{"compound": "α-cristobalite SiO2(101) slab terminated by 2.4 Me3SiO and 2.4 OH groups per nm² of surface", "system": "O atom (in a molecule with no bond to the surface; bonded to C; accepting an H bond from O) of intact adsorbed butanal, coverage 0.61 per nm²", "method": "r²SCAN+rVV10", "remark": "one of several forms of this termination; at best metastable, as a reacted form is lower", "bond length d(O-C) [Å]": 1.22, "H-bond distance as acceptor, measured to the H on the donor O [Å]": 1.69, "Δz above the uppermost heavy atom of the adsorbate-free surface [Å]": -1.7}
{"compound": "clean monoclinic ZrO2(001) surface", "system": "O atom (in C2H5O; bonded to C, and to Zr of the surface; accepting an H bond from O) of reacted EtOH (split into C2H5O (on Zr) and H (on O)), coverage 0.93 per nm²", "method": "r²SCAN+rVV10", "remark": "the surface is metastable, as it has a lower form; other products may be lower", "bond length d(O-C) [Å]": 1.42, "bond length between adsorbate O and surface Zr [Å]": 1.97, "H-bond distance as acceptor, measured to the H on the donor O [Å]": 1.98, "Δz above the uppermost heavy atom of the adsorbate-free surface [Å]": 0.6}